At the r²SCAN with spin–orbit coupling level, BaCa<sub>2</sub>Sb<sub>2</sub> [P-3m1, trigonal] (remark: The undoped crystal's own electrons and holes change the coefficient by 10 μV/K or more up to 10¹⁸ per cm³ at 900 K, and the second set's often at heavier doping and lower temperature too. Those values hang on the gap, and on giving electrons and holes the same relaxation time. r2SCAN usually makes a gap too narrow. HSE06 gives these bands a gap of 1.62 eV) shows a carrier concentration n = p in the undoped material at 600 K of 1.6e+14 per cm³.
According to r²SCAN with spin–orbit coupling, Mn<sub>3</sub>C [Cmcm, orthorhombic] has a MAE per unit volume of 0.089 MJ/m³, an E<sub>MAE</sub> of 0.0079 meV per magnetic atom, a magnetic anisotropy field H<sub>K</sub> of 0.36 T, a magnetic hardness parameter of 0.54 and a BH_max limit of 77 kJ/m³.
According to r2SCAN, AgCu<sub>2</sub>PSe<sub>4</sub> [I-42m, tetragonal] has a hole effective mass including the polaron correction of 0.34 m0.
According to r2SCAN, Ti<sub>2</sub>Pd<sub>3</sub>Al [P2/m, monoclinic] has a Pd–Al nearest-neighbor distance of 2.57 Å and a shortest Ti–Ti distance of 2.67 Å.
According to r2SCAN, Rh<sub>4</sub>Ir<sub>2</sub>Pt<sub>3</sub> [C2/m, monoclinic] has an iridium electric field gradient (V<sub>zz</sub>) of -1.70 ×10²¹ V/m², a η<sub>Q</sub>(Ir) of 0.49, an abs(C<sub>Q</sub>) for Ir of 33.6 MHz and a highest Ir NQR frequency of 17.5 MHz.
According to r2SCAN, Ba<sub>2</sub>Pt<sub>4</sub>AuSn<sub>3</sub> [P-4m2, tetragonal] has an abs(C<sub>Q</sub>) for Au of 114 MHz and a highest Au NQR frequency of 57.0 MHz.
According to r²SCAN with spin–orbit coupling, La<sub>2</sub>FeRuSi<sub>2</sub> [P-4m2, tetragonal] has an orbital moment of Fe for c-axis magnetisation of 0.022 μ_B and a local orbital moment on Fe for spin quantisation along the a axis of 0.049 μ_B.
According to r2SCAN, VCrRuGe [F-43m, cubic] has a spin stiffness D of 2100 meV Å² and an exchange stiffness of 16 pJ/m.